With DFT-r2SCAN, we obtain for CsPd$_{3}$S$_{4}$ (P6/mmm) a volume of 26.9 Å³/atom. Calculations on Sr$_{3}$CrSbO$_{3}$ (P6$_{3}$/m) with r2SCAN+rVV10 yield a volume of 20.7 Å³/atom. Calculations on CuFeS$_{4}$ (P2$_{1}$/c) with DFT-r2SCAN yield a volume of 14.6 Å³/atom. With DFT-HSE06, we obtain for KSiBO$_{4}$ (P$\bar{6}$) a volume of 11.7 Å³/atom. With DFT-PBE, we obtain for Y$_{2}$CuIn (Fm$\bar{3}$m) a volume of 24.4 Å³/atom. Calculations on Fr$_{2}$MgI$_{4}$ (I4/mmm) with r2SCAN+rVV10 yield a volume of 46.2 Å³/atom. Calculations on RbAgNi$_{2}$F$_{6}$ (R32) with r2SCAN+U yield a volume of 12.9 Å³/atom. Calculations on KCaF3 (R3c) with r2SCAN+rVV10 yield a volume of 16.4 Å³/atom. Calculations on LuCuTe$_{2}$ (P3m1) with r2SCAN+rVV10 yield a volume of 27.0 Å³/atom. With r2SCAN+U, we obtain for MgFeCr$_{4}$O$_{8}$ (F$\bar{4}$3m) a volume of 10.5 Å³/atom. With DFT-r2SCAN, we obtain for LiBH$_{4}$ (P6$_{3}$) a volume of 8.2 Å³/atom. With DFT-r2SCAN, we obtain for Cs$_{2}$AgSb (Cmcm) (spin-unpolarized) a volume of 42.5 Å³/atom. Calculations on WFe$_{4}$Al$_{3}$ (Im$\bar{3}$m) with DFT-r2SCAN yield a volume of 11.8 Å³/atom. With r2SCAN+rVV10, we obtain for N$_{2}$S$_{3}$Cl$_{2}$ (P2$_{1}$) a volume of 21.5 Å³/atom. With DFT-r2SCAN, we obtain for ZrAu$_{4}$ (Pnma) a volume of 18.1 Å³/atom. Calculations on Pd$_{8}$As (Cmmm) with DFT-PBE yield a volume of 15.9 Å³/atom.